Within DFT-LDA, ordered NbTe0.25S1.75 (space group P3m1) (shear strain of +2.25% between the [11-20] and [0001] directions) is found to have an average DOS within approximately ±0.4 eV of the Fermi level of 0.549 states/eV per atom.
Ti3HfC3 (space group Cmcm) was studied in DFT-LDA, where its average DOS within approximately ±0.4 eV of the Fermi level equals 0.415 states/eV per atom.
PtNi3Si4 (space group Cmc21) was studied in SCAN, where its average DOS within approximately ±0.4 eV of the Fermi level equals 0.275 states/eV per atom.
Within OFR2, HfZr2VN4 (space group C2) (spins ferromagnetic) is found to have an average DOS within approximately ±0.4 eV of the Fermi level of 0.375 states/eV per atom, a near-E_F spin polarization of 19.57 % and a highest spin moment of any atom of 1.878 μ_B.
Within r2SCAN meta-GGA, Ag3Mn3VS8 (space group R-3m) is found to have an average DOS within approximately ±0.4 eV of the Fermi level of 0.331 states/eV per atom, a near-E_F spin polarization of 98.98 %, a stiffness matrix element C11 of 113.0 GPa, a stiffness matrix element C12 of 59.09 GPa, a stiffness matrix element C13 of 54.17 GPa and a stiffness matrix element C33 of 93.21 GPa.
Within HSE06 hybrid DFT, Cr3W6Mo2 (space group C2/m) is found to have an average DOS within approximately ±0.4 eV of the Fermi level of 0.435 states/eV per atom.
HfMo2CrN4 (space group P3m1) was studied in GGA-PBEsol, where its average DOS within approximately ±0.4 eV of the Fermi level equals 0.480 states/eV per atom, its near-E_F spin polarization equals 15.78 % and its highest spin moment of any atom equals 1.330 μ_B.
UPd2Ge2 (space group I4/mmm) was studied in GGA-PBEsol, where its average DOS within approximately ±0.4 eV of the Fermi level equals 1.610 states/eV per atom and its highest spin moment of any atom equals 2.104 μ_B. Experiment gives it an ordered moment of 2 μB (ThCr2Si2 type, for U).
Within r2SCAN+rVV10, Ba3FeNb2O9 (space group P-3m1) is found to have an average DOS within approximately ±0.4 eV of the Fermi level of 0.126 states/eV per atom, a near-E_F spin polarization of -97.91 % and a highest spin moment of any atom of 3.701 μ_B.
Within GAM, ordered Hf0.5Ti0.5Ir2Zn (space group I-4m2) (+1.6% biaxial strain parallel to (001)) is found to have an average DOS within approximately ±0.4 eV of the Fermi level of 0.386 states/eV per atom.
Within DFT-LDA, AgSn2InTe4 (space group P2/m) is found to have an average DOS within approximately ±0.4 eV of the Fermi level of 0.393 states/eV per atom.
ZrNbSe3Te (space group Pm) (-1.5% biaxial strain in the (001) plane) was studied in HSE12s, where its average DOS within approximately ±0.4 eV of the Fermi level equals 0.400 states/eV per atom.
Within BEEF-vdW, Sc4TiMnCo6 (space group P-3m1) is found to have an average DOS within approximately ±0.4 eV of the Fermi level of 1.159 states/eV per atom, a near-E_F spin polarization of -7.16 % and a highest spin moment of any atom of 2.527 μ_B.
Ti3NbAl8 (space group Cm) (+2% uniaxial strain along [010]) was studied in GGA-PBEsol, where its average DOS within approximately ±0.4 eV of the Fermi level equals 0.455 states/eV per atom, its E_strain equals 2.998 meV atom⁻¹ and its uniaxial normal stress (compression negative) equals 3.239 GPa.
Within SG4, Bi8O8Te3S (space group P4/mmm) is found to have an average DOS within approximately ±0.4 eV of the Fermi level of 0.043 states/eV per atom.
Y6In3O2 (space group I4/mmm) (+1.6% biaxial strain parallel to (001)) was studied in HISS, where its average DOS within approximately ±0.4 eV of the Fermi level equals 0.332 states/eV per atom, its E_strain equals 3.759 meV atom⁻¹ and its average in-plane normal stress (+ tensile, − compressive) equals 1.850 GPa.
InGa6N5As2 (space group R3m) was studied in vdW-DF-C09, where its average DOS within approximately ±0.4 eV of the Fermi level equals 0.109 states/eV per atom.
Rh2Pt4In7Sn (space group Pm) was studied in r2SCAN meta-GGA, where its average DOS within approximately ±0.4 eV of the Fermi level equals 0.466 states/eV per atom.
Within optB88-vdW, Pt2GaSn (space group Fdd2) is found to have an average DOS within approximately ±0.4 eV of the Fermi level of 0.336 states/eV per atom.
Within GGA-PBEsol, MnPd2Al4 (space group R-3m) (spins alternating (10-10) planes) is found to have an average DOS within approximately ±0.4 eV of the Fermi level of 0.558 states/eV per atom, a highest spin moment of any atom of 2.000 μ_B and an E − E_FM (FM-initialized reference) of 37.72 meV per Mn atom.
Within GGA-PBEsol, Sr5Ga5Sn (space group P-6m2) is found to have an average DOS within approximately ±0.4 eV of the Fermi level of 0.371 states/eV per atom.
ordered Hf0.5Zr0.5TiAs (space group Cmcm) was studied in vdW-DF-cx, where its average DOS within approximately ±0.4 eV of the Fermi level equals 0.598 states/eV per atom.
ordered PtSe1.2Te0.8 (space group P-3m1) was studied in HSE06+D3(BJ), where its average DOS within approximately ±0.4 eV of the Fermi level equals 0.270 states/eV per atom.
Mn5Fe2Ni7 (space group P4/mmm) was studied in r2SCAN meta-GGA, where its average DOS within approximately ±0.4 eV of the Fermi level equals 0.685 states/eV per atom, its near-E_F spin polarization equals -56.15 % and its highest spin moment of any atom equals 3.874 μ_B.